trigonal La2O3(0001)/cubic KZnF3(100) interface | r2SCAN+rVV10 | ideal work of separation: 1.07 J/m^2 | d_min (film–substrate): 1.91 angstrom | interface dipole potential step ΔV: -0.39 eV
cubic LaSe(100)/cubic KMgH3(110) interface | r2SCAN+rVV10 (remark: this method failed a lab check: work of separation) | ideal work of separation: 0.71 J/m^2
cubic Co(100)/orthorhombic CaSO4(010) interface | r2SCAN+rVV10 (remark: this method failed a lab check: work of separation) | ideal work of separation: 0.49 J/m^2
trigonal HfS2(0001)/orthorhombic CaSc2O4(100) interface | r2SCAN+rVV10 | ideal work of separation: 0.35 J/m^2 | d_min (film–substrate): 2.81 angstrom | interface dipole potential step ΔV: 0.42 eV
R-3c LaAlO3(11-20) on I-43d Bi4Si3O12(110) | r2SCAN+rVV10 | ideal work of separation: 1.27 J/m^2 | d_min (film–substrate): 2.02 angstrom | interface dipole potential step ΔV: 0.81 eV
I4/mmm In(001) on Pbca HfO2(010) | r2SCAN+rVV10 (remark: this method failed a lab check: work of separation) | ideal work of separation: 0.76 J/m^2
P4/mmm PdHg(101) on P42/mnm RuO2(110) | r2SCAN+rVV10 | ideal work of separation: 1.29 J/m^2 | d_min (film–substrate): 2.08 angstrom | work function difference (PdHg minus RuO2): -0.75 eV
P42/mnm MgF2(110) on F-43m NbFeSb(110) | r2SCAN+rVV10 | ideal work of separation: 0.53 J/m^2 | d_min (film–substrate): 2.28 angstrom | interface dipole potential step ΔV: 0.62 eV
trigonal SrMg2Sb2(10-11)/hexagonal BeO(11-20) interface | r2SCAN+rVV10 | ideal work of separation: 0.35 J/m^2 | d_min (film–substrate): 2.21 angstrom | interface dipole potential step ΔV: 0.50 eV
hexagonal GaN(10-10)/6H SiC(0001)A interface, fit 2 | r2SCAN+rVV10 | work of separation W_sep: 3.91 J/m^2 | closest approach of atoms across the junction: 1.77 angstrom | interfacial dipole shift: 0.32 eV
orthorhombic YF3(010)/rhombohedral RbLaS2(10-14) interface | r2SCAN+rVV10 | ideal work of separation: 0.47 J/m^2 | d_min (film–substrate): 2.55 angstrom | interface dipole potential step ΔV: 0.54 eV
Al3Sc(111)/Ti-ended Ti2AlC(0001) stack | r2SCAN+rVV10 | ideal work of separation: 3.67 J/m^2 | effective work of adhesion min(W_sep, 2γ_metal): 3.00 J/m^2 | contact angle: 0 ° | interfacial distance: 2.46 angstrom
hexagonal YCo5(10-10)/orthorhombic ScGe2(001) interface | r2SCAN+rVV10 | ideal work of separation: 3.50 J/m^2 | d_min (film–substrate): 2.35 angstrom | work function difference (YCo5 minus ScGe2): 0.64 eV
cubic V3Sn(110)/cubic AlAs(110) interface | r2SCAN+rVV10 (remark: this method failed a lab check: work of separation) | ideal work of separation: 3.44 J/m^2
cubic NbO(110)/TiO2(101) [I41/amd] interface | r2SCAN+rVV10 (remark: this method failed a lab check: work of separation) | ideal work of separation: 1.40 J/m^2
Rh(111)/PbWO4(101) stack | r2SCAN+rVV10 (remark: this method failed a lab check: a work of adhesion's change between two substrates) | ideal work of separation: 0.90 J/m^2 | effective work of adhesion min(W_sep, 2γ_metal): 0.90 J/m^2 | contact angle: 132 °
Pb(111)/quartz-structured SiO2(0001) stack | r2SCAN+rVV10 (remark: this method failed a lab check: a work of adhesion's change between two substrates) | ideal work of separation: 0.22 J/m^2 | effective work of adhesion min(W_sep, 2γ_metal): 0.22 J/m^2 | contact angle: 121 ° [experimental value: Pb on SiO2: work of adhesion 0.203 J/m² (1000 K, liquid metal, in He, sessile drop)]
Pb(001) on KCl(001) (rock salt structure) | r2SCAN+rVV10 (remark: this method failed a lab check: a work of adhesion's change between two substrates) | ideal work of separation: 0.21 J/m^2 | effective work of adhesion min(W_sep, 2γ_metal): 0.21 J/m^2 | contact angle: 123 °
hexagonal Ti2AlN(10-10)/tetragonal ZrSiO4(100) interface | r2SCAN+rVV10 (remark: this method failed a lab check: work of separation) | ideal work of separation: 0.78 J/m^2
CuAu(101)/corundum-structured Al2O3(0001) stack | r2SCAN+rVV10 (remark: this method failed a lab check: a work of adhesion's change between two substrates) | ideal work of separation: 1.18 J/m^2 | effective work of adhesion min(W_sep, 2γ_metal): 1.18 J/m^2 | contact angle: 99 °
C2/c Bi2Se3O10(100) on Pnma GdAlO3(001) | r2SCAN+rVV10 | ideal work of separation: 0.82 J/m^2 | d_min (film–substrate): 1.81 angstrom | interface dipole potential step ΔV: 1.07 eV
tetragonal NbRu(101)/cubic BaZrO3(100) interface | r2SCAN+rVV10 (remark: this method failed a lab check: work of separation) | ideal work of separation: 2.31 J/m^2
Cr(110)/Li2O(111) stack | r2SCAN+rVV10 (remark: this method failed a lab check: a work of adhesion's change between two substrates) | ideal work of separation: 0.59 J/m^2 | effective work of adhesion min(W_sep, 2γ_metal): 0.59 J/m^2 | contact angle: 144 °
tetragonal Bi2O2Se(101)/orthorhombic BaH2(100) interface | r2SCAN+rVV10 | ideal work of separation: 0.58 J/m^2 | d_min (film–substrate): 2.10 angstrom | interface dipole potential step ΔV: -0.20 eV
cubic NdS(100)/cubic ScPtSb(100) interface | r2SCAN+rVV10 (remark: this method failed a lab check: work of separation) | ideal work of separation: 1.11 J/m^2
CuAu(101)/Zr-ended ZrB2(0001) stack | r2SCAN+rVV10 | ideal work of separation: 3.95 J/m^2 | effective work of adhesion min(W_sep, 2γ_metal): 2.81 J/m^2 | contact angle: 0 ° | interfacial distance: 2.29 angstrom
cubic BAs(100)/cubic BeS(100) interface, fit 3 | r2SCAN+rVV10 | work of separation W_sep: 1.33 J/m^2 | closest approach of atoms across the junction: 1.93 angstrom | interfacial dipole shift: 1.58 eV
Sb(0001)/KCl(001) stack | r2SCAN+rVV10 (remark: this method failed a lab check: a work of adhesion's change between two substrates) | ideal work of separation: 0.17 J/m^2 | effective work of adhesion min(W_sep, 2γ_metal): 0.17 J/m^2 | contact angle: 116 °
Pnma PbBr2(001) on C2/m GaTe(20-1) | r2SCAN+rVV10 | ideal work of separation: 0.20 J/m^2 | d_min (film–substrate): 3.57 angstrom | interface dipole potential step ΔV: 0.06 eV
Fm-3m ThP(100) on Cmc21 Rb2S3(100) | r2SCAN+rVV10 (remark: this method failed a lab check: work of separation) | ideal work of separation: 1.01 J/m^2
P2/c ScNbO4(110) on F-43m TiCoSb(110) | r2SCAN+rVV10 | ideal work of separation: 1.29 J/m^2 | d_min (film–substrate): 1.88 angstrom | interface dipole potential step ΔV: -0.16 eV
P-4m2 Ga2AsP(112) [zincblende (110)] on F-43m DyNiSb(110) | r2SCAN+rVV10 | ideal work of separation: 1.43 J/m^2 | d_min (film–substrate): 2.26 angstrom | interface dipole potential step ΔV: 1.08 eV